Computed values

An In atom (bonded to 6 O; 3.59 Å from the defect) at an O vacancy holding one H (charge +1; as H on metal; the missing O was bonded to 2 In and 2 Zn; nearest metals Zn at 1.8 Å, In at 2.0 Å, In at 2.5 Å, Zn at 2.7 Å and In at 3.5 Å) in amorphous In-Ga-Zn oxide (In:Ga:Zn = 2:1:3) was studied in DFT-r2SCAN (remark: not checked against measurements; a learned potential made the glass; without the cell's charged background, about 0.2 eV higher per unit of positive charge; with the core hole its sign may differ), where its initial-state In 1s binding-energy shift (relative to its element's mean in the defect-free film) equals -0.20 eV and its initial-state In 1s binding-energy shift (relative to the same atom without the defect) equals 0.13 eV.
Within r2SCAN+rVV10, antipolar orthorhombic (Pbca) HfO2 with N on 3.12% of the anion sites and F on 3.12% of the anion sites (stress-free, Hf32O60N2F2 cell) is found to have an effective coordination number of N of 4.0 and a mean bond length of N of 2.111 Å.
the gas-phase protolysis BBr2F + HF → BBrF2 + HBr was studied in transition-state theory with Eckart tunneling on PBE0-D3(BJ)//ωB97X-D3(BJ) (remark: the same calculation in ωB97M-V missed its lab check on rates), where its log10 of the rate constant in cm³ molecule⁻¹ s⁻¹ (100 °C, high-pressure limit) equals -18.5, its log10 of the rate constant in cm³ molecule⁻¹ s⁻¹ (200 °C, high-pressure limit) equals -17.4, its log10 of the rate constant in cm³ molecule⁻¹ s⁻¹ (300 °C, high-pressure limit) equals -16.6 and its log10 of the rate constant in cm³ molecule⁻¹ s⁻¹ (400 °C, high-pressure limit) equals -16.0.
Within PBEsol ΔSCF on r2SCAN+rVV10 geometries, a Zr atom (in C9H17N2Zr; bonded to 2 N and 5 C, and to 2 Si and Ti of the surface) of reacted ZrCp(NMe2)3 (split into C9H17N2Zr (on Si and Ti) and C2H6N (on Ti)) on clean (001)-oriented C54 TiSi₂ surface (surface coverage 0.64 nm⁻²) (remark: its lab check passed, but had no case like this; the thin slab distorts; the surface is metastable, as it has a lower form; its calibration, in a metal, may not carry over; other products may be lower; less sure for a transition metal in a compound) is found to have a core-level Zr 3d5/2 binding energy (from the Fermi level, calibrated to one measured line) of 179.93 eV.
the reaction cyclo[CCHCHCHCH]* → cyclo[CCCHCHCH]* + H* on Rh(100) was studied in optB88-vdW//rev-vdW-DF2 (remark: the same calculation in rev-vdW-DF2 missed its lab check), where its activation barrier from the adsorbed reactant equals 0.66 eV.
a polar orthorhombic Hf₀.₅Zr₀.₅O₂(111) thin film (space group Pca2_1) with rhodium (111) top and bottom electrodes shorted together (6 cation planes thick, ordered alloy, fcc Rh strained to fit the film, abrupt single-domain model, polarization counted from cubic fluorite, with 1/2 F added for each outermost cation at its top interface, at the top electrode) was studied in PBEsol with a finer k-mesh on r2SCAN+rVV10 geometries (remark: the same calculation in r2SCAN+rVV10 missed its lab check; rough, as the potential in the film isn't linear; includes any change in the interface's bonding), where its change in the electron barrier on polarization switching (pointing away from the electrode minus toward it) equals -0.36 eV.
Within DFT-r2SCAN, C at a vacancy trap on the N sublattice of Ta₅N₆ in P6₃/mcm (C coordinated by 5 Ta and 1 N) (remark: the real crystal is probably full of vacancies, unlike this ideal one) is found to have a Bader charge of C of -1.72 e and a Bader volume of C of 11.7 Å³.
Within r2SCAN+rVV10, the band of the bend of CH bonded to two C and Hf (the 6th highest in wavenumber of 6 such; 3 modes per cell) at the reacting site before the step O-Hf(C5H5)(NMe2)(OH)* + H2O → O-Hf(C5H5)(OH)2* + HNMe2 (earlier: HfCp(NMe2)3 binds at O-H and loses NMe2 as HNMe2, then H2O replaces the grafted group's NMe2 with OH, releasing HNMe2) on α-cristobalite SiO2(101) with 4.9 single silanols per nm² (1.6 nm² cell) (remark: such values missed their lab check in r2SCAN+rVV10) is found to have a harmonic wavenumber (intensity-weighted mean) of 819 cm-1 and a harmonic wavenumber with D in place of H of 634 cm-1.
Si_P substitutional defect at a 30° Shockley partial with P core in GaP in F-43m (Burgers vector 1/6⟨112⟩, line along ⟨110⟩, glide plane (111), core structure: glide set, with its core atoms paired along the line, one defect per 15.4 Å of line) was studied in DFT-r2SCAN (remark: this method missed its lab check in Si; includes the potential of a charged line, which depends on the cell), where its binding energy to the dislocation (positive if they attract, charge -1) equals 0.83 eV.
Within RPBE//r2SCAN+rVV10, the reaction I* + H* → HI(g) (recombinative desorption) at two top atoms that face each other across a trough (Ge-I and Sn-H) on otherwise H-saturated Ge(110) (1.36 nm² supercell) (remark: r2SCAN+rVV10 missed its lab check on barriers; no saddle was found) is found to have an activation barrier of 1.38 eV.
a single Mn adatom at an A step (with a square microfacet) of Cu(111) was studied in transition-state theory on r2SCAN+rVV10 (remark: this method missed its lab check on barriers), where its rate per path of hopping along the step's foot (25 °C) equals 3.2e+08 s⁻¹, its rate per path of hopping along the step's foot (100 °C) equals 2e+09 s⁻¹, its rate per path of hopping along the step's foot (250 °C) equals 1.7e+10 s⁻¹ and its rate per path of hopping along the step's foot (400 °C) equals 5.3e+10 s⁻¹.
Within DFT-HSE06, a substitutional Tc impurity at the Zn site in wurtzite zinc oxide in No. 186 (charge +2, spin 1/2, about Cs symmetry, nucleus: O with 1 Tc at 1.84 Å and 3 Zn at 2.08 to 2.19 Å, 1.84 Å from the atom with the most spin) (remark: the ground state is unsure) is found to have a principal ¹⁷O hyperfine value (smallest in size) of 9.01 MHz, a principal ¹⁷O hyperfine value (middle in size) of 11.4 MHz, a principal ¹⁷O hyperfine value (largest in size) of -35.9 MHz and a core-polarization part of the isotropic ¹⁷O hyperfine coupling of 10.3 MHz.